Within DFT-r2SCAN, H4 Lu1 Y1 in P4/nmm ((2,2) superlattice) is found to have a DOS near EF (about ±0.4 eV) of 0.194 states/eV per atom.
MnCoPtAu in Pmmm was studied in PET-OMat-S (machine-learned potential) (remark: not the ground state), where its enthalpy of formation equals -0.1 eV/atom.
Within HISS+SOC, Rb4 Se1 Te1 in P4/mmm is found to have a theoretical minimum direct band gap of 2.717 eV.
Within DD-r²SCANH, Br1 Cl3 Cs1 O1 V1 in P1 is found to have a theoretical minimum direct band gap of 3.619 eV.
Mg3 O8 Sn2 Zn1 in R3̄m was studied in PET-OMAD-S (machine-learned potential), where its bulk modulus equals 154 GPa.
Within DFT-PBEsol, Bi1 O4 P1 in Cmcm is found to have an enthalpy of formation of -2.0 eV/atom. In the lab, Bi1 O4 P1 (monoclinic, P21/c) shows a formation enthalpy of -1173 kJ/mol, or -2.026 eV/atom.
Li2GeSiS4 in Fmm2 was studied in DFT-r2SCAN, where its hole conductivity effective mass (directional harmonic mean) equals 0.383 m_0.
Within r²SCAN+rVV10, Br4 In1 Na1 in I4̄ is found to have a theoretical minimum direct band gap of 3.421 eV.
TiCoAl2 in P4/mmm was studied in PET-OMat-S (machine-learned potential), where its elastic constant C44 equals 122.3 GPa, its Poisson's ratio (Hill) equals 0.239, its longitudinal wave speed cL in a polycrystal equals 7.079 km s⁻¹, its polycrystalline transverse sound velocity equals 4.143 km s⁻¹ and its Debye characteristic temperature from elastic data equals 569.2 K.
Within SG4, Ca1 Lu2 N1 Sb1 in P4/mmm is found to have an average volume per atom of 20 Å³ per atom.
Ba1 F6 Si1 in R3̄m was studied in DFT-PBEsol, where its theoretical minimum direct band gap equals 7.671 eV.
Within DFT-PBEsol, Bi1 Lu1 O3 in R3̄ (external pressure of 2 GPa) is found to have an average volume per atom of 14 Å³ per atom.
Ag1 Pt6 Sb1 in Fm3̄m was studied in DFT-PBEsol, where its average volume per atom equals 16 Å³ per atom.
Ir2CuPt in Fm-3m was studied in DFT-PBEsol (remark: without LO-TO splitting), where its highest phonon wavenumber at q = 0 (without LO–TO splitting) equals 197 cm⁻¹.
BaAl2SnO6 in P-3m1 was studied in r²SCAN+D3(BJ), where its electron band mass equals 0.45 m_0.
Ba2 Bi3 in Immm (+2% (001) biaxial strain, out-of-plane dimension fixed) was studied in DFT-r2SCAN, where its DOS near EF (about ±0.2 eV) equals 0.468 states/eV per atom, its energy difference ΔE with respect to the unstrained lattice equals 8.445 meV/atom and its mean in-plane stress (negative in compression) equals 1.624 GPa.
Within SevenNet-0 (machine-learned potential), Al1 Ni4 P1 Pd1 in P4/mmm is found to have an average volume per atom of 12 Å³ per atom.
SnPt3S8 in C2/m was studied in PET-MAD-S 1.6+D3(BJ) (machine-learned potential) (remark: without LO-TO splitting), where its highest phonon wavenumber at q = 0 (without LO–TO splitting) equals 352 cm⁻¹.
Within TM, Mg1 Rh1 Si1 in P6̄2m (fixed MgRhGa cell) is found to have a DOS near EF (about ±0.2 eV) of 0.395 states/eV per atom.
Bi3 Mn6 S2 Se1 in C2/m was studied in PBEsol+DMFT, where its largest lasting magnetic moment of any d shell in the paramagnetic regime equals 4.058 μB and its largest instantaneous d-electron local moment equals 4.131 μB.
Zr2VC2N in I4/mmm was studied in PBEsol+DMFT, where its theoretical band gap equals 0.0 eV.
Within DFT-HSE06, Mg4 O1 Se3 in P4̄3m (remark: without LO-TO splitting) is found to have a highest phonon wavenumber at q = 0 (without LO–TO splitting) of 408 cm⁻¹.
PbPtO4 in Cmmm was studied in DFT-r2SCAN, where its average volume per atom equals 13 Å³ per atom.
Within DFT-PBEsol, In1 S2 Ta1 in P6̄m2 (uniaxial strain ∥ [0001]: +2.4%, transverse dimensions constant) is found to have a DOS near EF (about ±0.2 eV) of 0.356 states/eV per atom, an average Fermi velocity of 5.221 10⁵ m/s, a Drude ħω_p (rms average over x, y and z) of 3.735 eV, an unscreened plasma energy in the basal plane of 4.028 eV, a ħω_p,c of 3.063 eV and a (ρλ)_avg over directions of 21.68 10⁻¹⁶ Ω m².